Simulation summary

| crystal | space group | theory | formation energy from the elements [eV atom⁻¹] |
|---|---|---|---|
| SnGeSSe | Pmc21 | PET-OMat-S (machine-learned potential) | -0.3 |